First-principles data

| formula | case | method | remark | mean reaction energy of the molecules added between 0 and 0.6 per nm² [eV] | mean reaction energy of the molecules added between 0.6 and 1.3 per nm² [eV] | mean reaction energy of the molecules added between 1.3 and 1.9 per nm² [eV] | mean reaction energy of the molecules added between 1.9 and 2.5 per nm² [eV] |
|---|---|---|---|---|---|---|---|
| clean ruthenium (0001) surface | inhibitor layer of benzenethiol (bound by PhSH → C6H5* + S* + ½ H2), simulation cell cross-section 1.57 nm² | r2SCAN+rVV10 | this method missed its lab check on layers' densities and losses; the first product reacted further; this form may be reached only by further steps | -5.23 | -4.82 | -4.56 | -2.18 |